Computed values

r2SCAN with HSE06 band edges run on orthorhombic SrBi2Ta2O9 [Cmc21, #36], Ga substitutional on Sr (GaSr), using elemental reference phases for the atomic chemical potentials (remark: not checked against measurements) finished: formation energy with Fermi level in mid gap = 4.44 eV, most stable charge with Fermi level in mid gap = 1 e
HSE run on HfZrO4 [P21], Sr on Zr's site, an ordered alloy, with the pure elements as reservoirs (remark: a hybrid suits this metal reservoir poorly; not checked against measurements) finished: formation energy with Fermi level in mid gap = 4.20 eV, most stable charge with Fermi level in mid gap = -2 e, formation energy with Fermi level at valence band top (charge +2) = 6.22 eV, formation energy with Fermi level at valence band top (charge 0) = 7.70 eV, formation energy with Fermi level at valence band top (charge -2) = 9.93 eV
r2SCAN+rVV10 with HSE06 band edges run on rock-salt PbSe [Fm-3m], Sb on Se's site, with the pure elements as reservoirs (remark: not checked against measurements) finished: formation energy with Fermi level in mid gap = 1.71 eV, most stable charge with Fermi level in mid gap = -1 e
HSE run on tellurantimony (Sb2Te3), Ir substitutional on Sb (IrSb), using elemental reference phases for the atomic chemical potentials (remark: an unsure finite-size correction; a hybrid suits this metal reservoir poorly; not checked against measurements) finished: formation energy with Fermi level in mid gap = -0.28 eV, most stable charge with Fermi level in mid gap = 0.00 e, formation energy with Fermi level at valence band top (charge 0) = -0.28 eV